compound & case & theory & remark & Zn 1s BE shift (initial state only) vs. mean Zn BE of the defect-free film [eV] & defect-induced initial-state shift in the Zn 1s binding energy of the same atom [eV] \\
\hline
amorphous InGaZnO4 & Zn atom (bonded to 4 O; 3.82 Å from the defect) at an O vacancy (charge +2; the missing O was bonded to 1 In, 1 Ga and 1 Zn; nearest metals Zn at 2.0 Å, Ga at 2.3 Å, In at 2.5 Å, Ga at 3.1 Å and Ga at 3.3 Å) & r2SCAN & not checked against measurements; a learned potential made the glass; without the cell's charged background, about 0.2 eV higher per unit of positive charge; with the core hole its sign may differ & 0.14 & -0.01 \\